Computed values

Calculations on TiVO4 in I-4m2, tetragonal with DFT (PBE) yield a total magnetic moment per atom of 0.17 μB/atom.